Calculated properties

PBEsol gives Li6NBi (P-6m2) a D(E) averaged from about 0.2 eV below to about 0.2 eV above E_F of 0.053 states/eV per atom.
PBE gives FeCoNi intermetallic (Pmm2) a D(E) averaged from about 0.2 eV below to about 0.2 eV above E_F of 0.765 states/eV per atom, a spin polarisation near the Fermi level of -54.84 % and a highest spin moment of any atom of 2.617 Bohr magnetons.